First-principles data

Within r2SCAN on r2SCAN+rVV10 geometries, one CH4 molecule in amorphous GeS2 (at one cell's bottleneck, centred 2.38 Å from the nearest atom of the undisturbed glass, closest contact H to S 2.37 Å) (remark: not checked against measurements; a learned potential made the glass; the top is approximate, as no saddle converged) is found to have a permeation barrier (highest point on the lowest-barrier path through the glass, relative to the free gas) of 1.13 eV and a migration energy E_m (deepest site to the peak of the lowest-barrier path across the glass) of 1.09 eV.
One He atom in SiOₓ glass (x = 1.75, simulated as Si40O70) (at one cell's bottleneck, in a ring of 10 Si and 9 O atoms, centred 2.19 Å from the nearest atom of the undisturbed glass, closest contact He to O 2.36 Å) was studied in PBE0-D3(BJ) on r2SCAN+rVV10 geometries (remark: not checked against measurements; the glass is a bond-switching model), where its permeation barrier (highest point on the lowest-barrier path through the glass, relative to the free gas) equals 0.24 eV and its migration energy E_m (deepest site to the peak of the lowest-barrier path across the glass) equals 0.31 eV.
One Ar atom in AlN in non-crystalline form (at one cell's bottleneck, in a ring of 6 Al and 6 N atoms, centred 1.68 Å from the nearest atom of the undisturbed glass, closest contact Ar to N 2.36 Å) was studied in PBE0-D3(BJ) on r2SCAN+rVV10 geometries (remark: not checked against measurements; a learned potential made the glass; bonds of the glass change; a lower path may be missing), where its permeation barrier (highest point on the lowest-barrier path through the glass, relative to the free gas) equals 7.16 eV and its migration energy E_m (deepest site to the peak of the lowest-barrier path across the glass) equals 4.03 eV.
One Ar atom in amorphous MgAl2O4 (at one cell's bottleneck, in a ring of 4 Al, 1 Mg and 5 O atoms, centred 1.57 Å from the nearest atom of the undisturbed glass, closest contact Ar to O 2.48 Å) was studied in r2SCAN on r2SCAN+rVV10 geometries (remark: not checked against measurements; a learned potential made the glass; bonds of the glass change; a lower path may be missing), where its permeation barrier (highest point on the lowest-barrier path through the glass, relative to the free gas) equals 4.72 eV and its migration energy E_m (deepest site to the peak of the lowest-barrier path across the glass) equals 3.89 eV.